[rev-vdW-DF2] cyclo-CH2CH2CH2CHCH_ads at the Mo(321) surface: change in zero-point vibrational energy (ZPVE) upon adsorption = -0.03 eV, net atoms-in-molecules (AIM) charge of the adsorbate = -0.59 e, ΔWF on adsorption, 1.11 nm² per adsorbate = -0.49 eV, highest harmonic vibrational frequency of the adsorbate = 3005 cm-1
[rev-vdW-DF2] cyclo-CH2CH2CH2CH2CH2CH2_ads at the Rh(111) surface: change in zero-point vibrational energy (ZPVE) upon adsorption = -0.09 eV, net atoms-in-molecules (AIM) charge of the adsorbate = 0.07 e, ΔWF on adsorption, 1.01 nm² per adsorbate = -0.82 eV, highest harmonic vibrational frequency of the adsorbate = 2970 cm-1
[rev-vdW-DF2] C2H2 on Al/Rh-terminated RhAl(110): change in zero-point vibrational energy (ZPVE) upon adsorption = 0.09 eV, net atoms-in-molecules (AIM) charge of the adsorbate = -1.12 e, ΔWF on adsorption, 1.01 nm² per adsorbate = -0.43 eV, highest harmonic vibrational frequency of the adsorbate = 3011 cm-1
[rev-vdW-DF2] CH3CH2CHCH2 adsorbed on the Ru(10-11) surface: change in zero-point vibrational energy (ZPVE) upon adsorption = -0.06 eV, net atoms-in-molecules (AIM) charge of the adsorbate = -0.32 e, ΔWF on adsorption, 0.93 nm² per adsorbate = -0.82 eV, highest harmonic vibrational frequency of the adsorbate = 3035 cm-1
[rev-vdW-DF2] MeCpH adsorbed on Ir(111), MeCpH: 1-methylcyclopentadiene: change in zero-point vibrational energy (ZPVE) upon adsorption = 0.03 eV, net atoms-in-molecules (AIM) charge of the adsorbate = -0.09 e, ΔWF on adsorption, 1.03 nm² per adsorbate = -1.09 eV, highest harmonic vibrational frequency of the adsorbate = 3012 cm-1
[rev-vdW-DF2] Si3H8/MoSi2(10-11) (hexagonal phase, Si termination): change in zero-point vibrational energy (ZPVE) upon adsorption = 0.01 eV, net atoms-in-molecules (AIM) charge of the adsorbate = -0.03 e, ΔWF on adsorption, 1.07 nm² per adsorbate = -0.16 eV, highest harmonic vibrational frequency of the adsorbate = 2160 cm-1
[rev-vdW-DF2] AlI3 on the Al-terminated (110) surface of Al3Ti (remark: some starts fell apart, so it may be short-lived): change in zero-point vibrational energy (ZPVE) upon adsorption = 0 eV, net atoms-in-molecules (AIM) charge of the adsorbate = -1.18 e, ΔWF on adsorption, 1.4 nm² per adsorbate = 0.32 eV, highest harmonic vibrational frequency of the adsorbate = 265 cm-1
[rev-vdW-DF2] SiCl3CH3 adsorbed on Si-terminated IrSi(011) (axes b < a < c): change in zero-point vibrational energy (ZPVE) upon adsorption = 0.01 eV, net atoms-in-molecules (AIM) charge of the adsorbate = -0.01 e, ΔWF on adsorption, 1.57 nm² per adsorbate = -0.12 eV, highest harmonic vibrational frequency of the adsorbate = 3034 cm-1